DFT-PBEsol predicts that TiTaCu₅Pt (Pmm2, no. 25) (biaxially strained by -3.6% in the (001) plane) has a density of states N(E) averaged over approximately E_F ± 0.2 eV of 0.657 states/eV per atom, an energy relative to the unstrained structure of 29.65 meV per atom and an average in-plane stress (tensile positive) of -10.22 GPa.
r2SCAN+rVV10 gives Nb3VSe8 (P-6m2) a density of states N(E) averaged over approximately E_F ± 0.4 eV of 0.361 states/eV per atom, a near-E_F spin polarization of -25.46 % and a largest atomic spin magnetic moment of 1.215 Bohr magnetons.
DFT-HSE06 gives Rb2Sn2AsBi (P3m1) a volume per atom of 37.4 Å3/atom.
BEEF-vdW gives TaRuCo2 (P4/mmm) (-1.2% uniaxial strain along [100]) a volume per atom of 13.1 Å3/atom.
DFT-HSE06 gives yttrium disilicate (Fd3̄m, no. 227) (under uniaxial strain of +1% in the [110] direction, other dimensions fixed) a calculated min. direct gap of 6.747 eV.
PBEsol+DMFT gives Cr₄Cu₂CN (Pmm2, no. 25) (ε_[001] = +0.75%, uniaxial) (remark: doubtful: differences from other cells or methods may come from unequal k-meshes, smearings or other settings) a largest persistent d-electron local moment in the paramagnet of 1.051 Bohr magnetons, a largest instantaneous d-shell magnetic moment of 2.332 Bohr magnetons and a mass enhancement factor of 1.703.
HSE06+D3 predicts that α-carbon monoxide (P2₁3, no. 198) (ε_[001] = -1.2%, uniaxial) (remark: doubtful: two programs disagree under rev-vdW-DF2) has an average strain perpendicular to the loading direction of 2.040 %.
DFT-r2SCAN gives AgPd₂Zn (P4/mmm, no. 123) (initialized in the P4/mmm phase) (remark: doubtful) an average electron speed at the Fermi level of 9.763 10⁵ m/s.
AM05 predicts that ZnTaNi₂ (P4/mmm, no. 123) has a heat of formation of -0.25 eV/atom.
QSGW predicts that MgZrSe₂ (P6₃/mmc, no. 194) has a calculated E_g of 0.78 eV.
r2SCAN+SOC predicts that Li₆TaBiO₈ (Fmm2, no. 42) (under uniaxial strain of -3% in the [010] direction, other dimensions fixed) has an energy relative to the unstrained structure of 5.213 meV per atom and a uniaxial stress (+ tensile, − compressive) of -5.930 GPa.
DFT-r2SCAN gives ZrNbW₄Cr₂N₄ (I4mm, no. 107) (ε_[001] = -1.2%, uniaxial) a volume per atom of 11.7 Å3/atom.